DFT results

1. AlN: PET-OMAD-S+D3(BJ) (machine-learned potential) formation enthalpy -1.55 eV/atom; vs measured: formation enthalpy -318 kJ/mol, or -1.648 eV/atom (298.15 K)
2. BN in Fmm2, sheet, 1 layer: rev-vdW-DF2 formation enthalpy -1.30 eV/atom